[HSE06 on r2SCAN geometries] InAlP2:Se (space group P-4m2) with Se substituting 6.25% of P, [Se_P] = 1.4×10²¹ cm⁻³, ordered alloy, periodic array of neutral dopants, at the undoped r2SCAN lattice, no spin-orbit coupling (remark: not checked against measurements; the sampled k-points may miss some valleys): Fermi level above the conduction band edge (undoped host with as many electrons in jellium) = 0.437 eV